Simulation summary

formula	space group	case	method	remark	result	lab value
x-Ca2SiO4	P21/c	-	r2SCAN meta-GGA	-	density ρ 2.88 g/cm³; energy relative to competing phases 16 meV atom⁻¹; cohesive energy 6.20 eV atom⁻¹	Ca2SiO4 (β (larnite), P21/c): density 3.31 g/cm³ (X-ray density)
sulvanite Cu3NbTe4	P-43m, #215	gap: HSE06, wavelength: 589, thickness: 500	an independent-particle absorption spectrum (r2SCAN+rVV10, shifted to HSE06's gap)	-	computed energy of the absorption threshold above the fundamental gap 0.57 eV; RI at 589 nm 4.12; double refraction for 589 nm light 0.000	-
La2Mg5Zn12	R-3m, #166	-	r2SCAN+rVV10	-	magnetic moment 0.00 μB/atom	-
CaPo	Fm-3m, #225	-	RPA on RPBE's orbitals, for r2SCAN's lowest face	-	E_surf (RPA) 0.39 J m⁻²	-
Ca2ScGaO5	Ima2	(110) surface	r2SCAN meta-GGA	may be polar	γ_surf 1.47 J m⁻²	-
Bi3ScO6	R-3, #148	-	G0W0 with the Bethe-Salpeter equation (from r2SCAN)	estimated for the indirect exciton, with the direct one at 3.61 eV	computed optical energy gap from BSE on top of G0W0 3.46 eV	-
BaIrZn3	Imma	(100) surface	r2SCAN+rVV10	-	γ_surf 1.15 J m⁻²	-
VCr11Si24	F222, #22	-	r2SCANh	-	E_form -0.16 eV atom⁻¹	-